Simulation summary

## Fe4Mo4Si7 (I4/mmm, No. 139)
r2SCAN meta-GGA results
average volume per atom: 12.6 A^3/atom

## Al2CoMn (P4/mmm, No. 123)
r2SCAN meta-GGA results
average volume per atom: 12.4 A^3/atom

## In8As7P (F-43m, No. 216)
HSE06 hybrid DFT results
average volume per atom: 28.1 A^3/atom

## In3AgP2Se2 (P-4m2, No. 115)
r2SCAN+rVV10 results
bulk modulus: 61 GPa

## Cd2Ag4Gd3 (Amm2, No. 38)
r2SCAN meta-GGA results
bulk modulus: 73 GPa

## marcasite FeS2 (Pnnm)
HSE06 hybrid DFT results
calculated band gap E_g: 2.24 eV

## Hf2Zn3 (Cmcm), (151) surface
r2SCAN meta-GGA results
work function φ: 3.98 eV

## Bi2InAu3 (Cmcm, No. 63)
r2SCAN meta-GGA results
total magnetic moment per atom: 0.00 Bohr magnetons per atom

## Ag2RbCl3 (Cmcm, No. 63)
derived from G0W0@HSE06 results
band gap increase from HSE06 to G0W0: 1.30 eV

## LiBiF4 (I41/a)
r2SCAN+rVV10 results
bulk modulus: 82 GPa

## Al5IrZr (P4/mmm, No. 123)
r2SCAN meta-GGA results
average volume per atom: 17.0 A^3/atom

## calcium ferrite-type Al2CaO4 (Pnma, No. 62)
r2SCAN+rVV10 results
shear modulus: 141 GPa
Young's modulus of elasticity: 344 GPa